Simulation summary

CdCa2O3 (Fddd, #70)
functional: r²SCAN+rVV10
modulus of rigidity (G): 70 GPa
E-modulus: 177 GPa

VMoO5 (P4/n)
functional: r²SCAN+rVV10
modulus of rigidity (G): 36 GPa
E-modulus: 81 GPa

monoclinic arsenic(III) selenide
functional: r²SCAN+rVV10
modulus of rigidity (G): 14 GPa
E-modulus: 33 GPa
lab value: As2Se3 (amorphous): shear modulus = 7 GPa (solid-like (unrelaxed) modulus of the glass); As2Se3 (amorphous, glass): Young's modulus = 18.3 GPa

NiIrSn2 (P-3m1)
functional: DFT (r2SCAN)
modulus of rigidity (G): 55 GPa
E-modulus: 147 GPa